Task: estimate the r2SCAN+rVV10 result for a surface Al atom (bonded to 6 Ni and 4 Al, and to Br of the adsorbate; 0.1 Å above the adsorbate-free surface's top heavy atom; one of 2 alike) beside reacted SiBr4 (split into Br3Si (on Al and Ni) and Br (on Al and Ni)) on pristine NiAl(110) (coverage 1.08 per nm²) (remark: other products may be lower).
Answer: min. Al-Ni bond distance 2.45 Å, Al-Ni bond length (max) 2.58 Å, shortest Al-Al bond distance 2.88 Å, largest bonded Al–Al distance 2.97 Å and Al–Br bond length to the adsorbate 2.80 Å